1. Sn₂TiS₂Se₄ in Cm, I incorporated on the Se sublattice (site 1 of 4), site fraction 1/12: r2SCAN-L (remark: doubtful: it includes the strain energy of another functional's geometry) substitution energy -0.2 eV
2. Pt5Ag3 in Cmmm, neutral Ag vacancy (next to 4 Ag and 8 Pt), 32-atom cell: r²SCAN density of states within about 0.4 eV of the Fermi level 0.799 states/eV per atom
3. U₃BaK₄O₁₂ in Im-3m, Pu incorporated on the U sublattice, site fraction 1/6: TASK net spin moment of the cell 2 μB, largest spin moment on one atom 2.703 μB
4. La₅As₄Sb in Immm: TASK density of states within about 0.4 eV of the Fermi level 0.031 states/eV per atom
5. Ag₂RhMg₃ (110) surface in P4/mmm, 11.2 Å thick film: HSE06 work function 4.0 eV
6. ZnCd₃Se₄ in P-43m, Al incorporated on the Zn sublattice, site fraction 1/4: HSE06 calculated widest gap near the Fermi level 1.571 eV, calculated gap between filled and empty levels 0.000 eV
7. Sc2Co2Si in Immm, (100) surface, 3.8 Å film: TM (remark: doubtful: it includes the strain energy of another functional's geometry) surface energy 2.1 J/m²
8. calcium tungsten oxide in C2/c, Hf incorporated on the Ca sublattice, site fraction 1/4: optB88-vdW (remark: doubtful: the moment doesn't fit the electron count, so bands are partly filled on this k-mesh) net spin moment of the cell 1.11 μB, largest spin moment on one atom 0.772 μB
9. CaZn2Al2 in I4/mmm, neutral Ca vacancy, 25-atom cell: vdW-DF2 density of states within about 0.4 eV of the Fermi level 0.394 states/eV per atom
10. PtRb₂C₆N₆ in P-31m: SevenNet-l3i5+D3(BJ) (machine-learned potential) bulk modulus 16 GPa
11. Ba2CuZn in Amm2: MACE-MPA-0 (machine-learned potential) (remark: without LO-TO splitting) highest zone-center phonon frequency 125 cm⁻¹
12. Zn₂NiRh in Fm-3m: vdW-DF3-opt2 density of states within about 0.2 eV of the Fermi level 0.345 states/eV per atom, mean Fermi velocity 5.476 10⁵ m/s
13. Al₃BN₂P₂ (11-20) surface in P3m1, 4.9 Å thick film: vdW-DF-cx ionization potential 5.2 eV
14. BiMnS₂Br (100) surface in C2/m, 12.5 Å thick film: r2SCAN+rVV10 (remark: not the ground state) electron affinity 3.9 eV
15. TaZrSi (001) surface in I4/mmm, 7.3 Å thick film: r²SCAN (remark: doubtful) density of states within about 0.2 eV of the Fermi level 0.542 states/eV per atom
16. SnPdF₆ in R-3, vanadium incorporated on the Sn sublattice, site fraction 1/4: r²SCAN (remark: doubtful: the cells may be in different spin or electronic states, so their differences needn't come from the stated change) net spin moment of the cell 3 μB
17. tungsten diarsenide in C2/m, Y incorporated on the W sublattice, site fraction 1/12: r²SCAN substitution energy -1.6 eV
18. Ba2Ti5O9 in P4/mmm: MS-PBEl density of states within about 0.4 eV of the Fermi level 0.328 states/eV per atom
19. MoTiTe₄ in P-3m1: HSE06 density of states within about 0.4 eV of the Fermi level 0.129 states/eV per atom
20. In₄Pd₂Rh in I4/mmm, neutral In vacancy, cell size N_atoms = 28: SOGGA density of states within about 0.4 eV of the Fermi level 0.477 states/eV per atom
21. magnesium sesquicarbide in C2/m, Sn incorporated on the Mg sublattice, site fraction 1/24: HSE06 calculated widest gap near the Fermi level 1.707 eV, calculated gap between filled and empty levels 1.707 eV
22. Al₆Ni₅Pt in Cmmm: HSE06 calculated band gap 0.0 eV
23. Sr2YS3 in P-3m1, (11-20) surface, 8.1 Å film: r²SCAN surface energy 1.0 J/m²
24. SrCa2O3 in P-3m1: PBEsol calculated smallest direct gap 3.566 eV
25. orthorhombic magnesium metasilicate perovskite, H incorporated on the O sublattice (4-fold site), site fraction 1/24: r²SCAN net spin moment of the cell 1 μB, largest spin moment on one atom 0.120 μB
26. Be2Zn2STe3 in P-4m2, neutral Te-on-Be antisite, 32-atom cell, from the pure elements: PET-OMAD-S (machine-learned potential) formation energy 2.9 eV
27. AlGaSc₂N₄ (010) surface in C2/m, 4.6 Å thick film: HSE06 calculated band gap 1.6 eV
28. Mo₆Nb₅Ti (001) surface in Immm, 20.3 Å thick film: r²SCAN surface energy 2.6 J/m²
29. Fe₄HfGe₂ in P4₂/mnm: HSE12s density of states within about 0.4 eV of the Fermi level 0.415 states/eV per atom, spin polarisation near the Fermi level -58.51 %, largest spin moment on one atom 3.218 μB
30. CaLaPt4Sn2 in P-6m2, Sb substituting for Sn, 1 in 8: PBEsol substitution energy 0.1 eV
31. Nb₃Se₄ in P6₃/m, Br incorporated on the Se sublattice (6-fold site), site fraction 1/24: HSE06 substitution energy 1.1 eV
32. Bi4STe2Se3 in Cm: GLLB-SC mean electron effective mass 0.18 electron masses